- RuCl4 + AlI3 → RuCl3I + AlClI2 ligand-exchange transition state in the gas phase, 2-step reaction in the singlet state, step 2: ωB97X-D3(BJ) Ru-Cl internuclear distance for the bond broken in going from reactants to products 3.66 Å, Mayer bond index of the Ru-Cl bond that the reaction cleaves 0.04, Al-I internuclear distance for the bond broken in going from reactants to products 2.73 Å, Mayer bond index of the Al-I bond that the reaction cleaves 0.50, r(Ru–I) for the bond made in the reaction 2.50 Å, Ru–I Mayer BO (bond made in the reaction) 1.07
- reactant complex (RC) for the ligand-exchange reaction Ru(CH3)2Cl2 + Al(CH3)3 → Ru(CH3)3Cl + Al(CH3)2Cl in the gas phase, multiplicity = 3: ωB97X-D3(BJ) Ru-Cl internuclear distance for the bond broken in going from reactants to products 2.42 Å, Mayer bond index of the Ru-Cl bond that the reaction cleaves 0.63, Al-C internuclear distance for the bond broken in going from reactants to products 2.03 Å, Mayer bond index of the Al-C bond that the reaction cleaves 0.77, r(Ru–C) for the bond made in the reaction 2.52 Å, Ru–C Mayer BO (bond made in the reaction) 0.33
- activated complex in the gas-phase protolytic reaction between RuCl2(CO)3 and N2H4 that yields Ru(NH2NH)Cl(CO)3 and HCl, 2-step reaction in the singlet state, step 1: ωB97X-D3(BJ) Ru-Cl internuclear distance for the bond broken in going from reactants to products 3.03 Å, Mayer bond index of the Ru-Cl bond that the reaction cleaves 0.26, H-N internuclear distance for the bond broken in going from reactants to products 1.02 Å, Mayer bond index of the H-N bond that the reaction cleaves 0.93, r(Ru–N) for the bond made in the reaction 2.10 Å, Ru–N Mayer BO (bond made in the reaction) 0.62